## monoclinic Co$_{2}$Ca$_{3}$O$_{5}$ (P2/m)
r2SCAN+U results
ΔE$_{f}$: -2.4 eV per atom

## triclinic Cu$_{2}$PF (P$\bar{1}$)
r2SCAN+rVV10 results
D$_{calc}$: 5.56 g/cm³
energy relative to the most stable decomposition products: 91 meV atom⁻¹
energy of cohesion: 4.00 eV per atom
DOS(E$_{F}$): 0.24 per eV per atom

## orthorhombic PdCoGe (Pnma)
DFT (r2SCAN) results
compression modulus: 172 GPa

## tetragonal SnAu$_{2}$Cs$_{2}$ (I$\bar{4}$2d)
DFT (r2SCAN) results
volume per atom: 38 Å³ per atom

## ZnMn4S5 (I-4m2)
DFT (r2SCAN) results
D$_{calc}$: 3.53 g/cm³
energy relative to the most stable decomposition products: 5 meV atom⁻¹
energy of cohesion: 4.00 eV per atom

## rhombohedral In$_{4}$B (R$\bar{3}$)
DFT (r2SCAN) results
ΔE$_{f}$: 0.1 eV per atom

## rhombohedral ScTmS$_{3}$ (R3c)
DFT (r2SCAN) results
shear elastic modulus: 35 GPa
E-modulus: 92 GPa

## VMn4H5 (I4/m)
DFT (r2SCAN) results
D$_{calc}$: 6.04 g/cm³
energy relative to the most stable decomposition products: 33 meV atom⁻¹
energy of cohesion: 3.01 eV per atom
DOS(E$_{F}$): 0.31 per eV per atom

## triclinic GeSeS (P$\bar{1}$)
r2SCAN+rVV10 results
net spin moment: 0.0 μB/atom

## rhombohedral Al$_{2}$NiGeO$_{6}$ (R3)
r2SCAN+U results
ΔE$_{f}$: -2.5 eV per atom

## trigonal Cd$_{2}$CaP$_{2}$ (P$\bar{3}$m1)
DFT (r2SCAN) results
net spin moment: 0.0 μB/atom

## trigonal Ni$_{26}$La$_{3}$(0001) surface (P$\bar{3}$m1)
DFT (r2SCAN) results
surface energy per unit area: 2.0 J/m2